{"compound": "Ba1 Ni1 Zn2", "space_group": "Cmcm, no. 63", "method": "r2SCAN", "net magnetic moment [μB/atom]": 0.00}
{"compound": "Mg3 Mn1 O4", "space_group": "I4/mmm, no. 139", "method": "r²SCAN+U", "calculated band gap [eV]": 2.92}
{"compound": "Fe6 Ge5", "space_group": "C2/m, no. 12", "method": "r²SCAN+DMFT at 600 K with a fixed double counting", "magnetic ions' share of the states at the poorer edge of the gap by DMFT, taken as 0 if there is no gap or a wide band sets it [%]": 0.00}
{"compound": "Eu3 Ga5", "space_group": "Cmcm, no. 63", "method": "r2SCAN", "formation energy [eV/atom]": -0.62}
{"compound": "β-TeO₃", "method": "r²SCAN+rVV10", "shear modulus [GPa]": 117, "Young's modulus [GPa]": 265}
{"compound": "Br2 F1 O1 P1", "space_group": "Pnma, no. 62", "method": "HSE06+D3", "net magnetic moment [μB/atom]": 0.00}
{"compound": "Ni1 Rh2 Te4", "space_group": "C2/m, no. 12", "method": "r2SCAN", "shear modulus [GPa]": 37, "Young's modulus [GPa]": 96}
{"compound": "grattarolaite (Fe₃O₃(PO₄))", "system": "transition: Néel", "method": "HSE06 fit to orders", "mean-field Néel temperature by the fit to orders in HSE06 [K]": 482, "Curie-Weiss temperature by the fit to orders in HSE06 [K]": -812, "magnon bandwidth by the fit to orders in HSE06 [meV]": 62, "magnon speed by the fit to orders in HSE06 [km/s]": 21.5}
{"compound": "C3 Nb1 Ti5", "space_group": "C2/m, no. 12", "method": "r2SCAN", "shear modulus [GPa]": 66, "Young's modulus [GPa]": 173}
{"compound": "Ag2 Ga2 S1 Se3", "space_group": "C2, no. 5", "system": "(1 1 1̄) face", "method": "r2SCAN", "surface energy [J/m2]": 0.38}
{"compound": "Cu7 Si1", "space_group": "Fm3̄m, no. 225", "method": "r2SCAN", "volume [Å³/atom]": 11.5}
{"compound": "In2 Sb1 Ti5", "space_group": "Fmmm, no. 69", "method": "r²SCAN+rVV10", "net magnetic moment [μB/atom]": 0.00}